We ran r2SCAN+rVV10 on amorphous SiMgON (35 at.% Si, 7.2 at.% Mg, 19.1 at.% O and 38.7 at.% N) (remark: a learned potential made the glass) and found that its minimum thermal conductivity at room temperature (Cahill-Pohl model) is 1.5 W/m·K, its Cahill–Pohl κ_min in the high-temperature limit is 2.0 W/m·K, its longitudinal sound velocity v_l is 8.69 km/s and its transverse elastic wave velocity is 4.99 km/s.
We ran r2SCAN+rVV10 on amorphous Sb8Se92 (remark: a learned potential made the glass; its conductivities tend to be high) and found that its minimum thermal conductivity at room temperature (Cahill-Pohl model) is 0.22 W/m·K, its Cahill–Pohl κ_min in the high-temperature limit is 0.22 W/m·K, its longitudinal sound velocity v_l is 1.95 km/s and its transverse elastic wave velocity is 1.03 km/s.